With LAK ΔSCF on r2SCAN geometries, we obtain for an O atom (neighbours Ga at 1.88 Å (which has 4 O), Ga at 1.91 Å (4 O), Zn at 2.06 Å (4 O), Zn at 2.40 Å (4 O); 2.29 Å from the defect) at an O vacancy (charge 0; the missing O was bonded to 1 In, 1 Ga and 1 Zn; nearest metals Zn at 2.2 Å, In at 2.2 Å, Ga at 2.6 Å, Zn at 3.2 Å and Zn at 3.3 Å) in amorphous InGaZnO4 of low density (5.53 g/cm³) (remark: not checked against measurements; a learned potential made the glass; it may ionize in a larger cell) an O 1s binding energy relative to the average for oxygen in the defect-free film of 1.24 eV.
Calculations on Be substituting for Si in alpha-quartz SiO$_{2}$ (charge -2, atom: O with 1 Si at 1.55 Å and 1 Be at 1.64 Å, 1.6 Å from the defect) with HSE06 ΔSCF on r2SCAN geometries (remark: such values missed their lab check) yield an O 1s core-level binding energy shift from the defect-free crystal of -4.40 eV.
With PBEsol ΔSCF on r2SCAN+rVV10 geometries, we obtain for an O atom (in CO2; bonded to C) of reacted CO2 (turned into C2H3O2 (with CH3 from the slab, on Si)) on Si(111) with a full monolayer of CH$_{3}$ in on-top sites (coverage 0.87 × 10¹⁴ cm⁻²) (remark: not checked against measurements; other products may be lower; less sure, as electrons probably drifted into a level that the hole pulls down) an O 1s binding energy minus that of O bonded to C in gaseous CO$_{2}$ of -5.67 eV.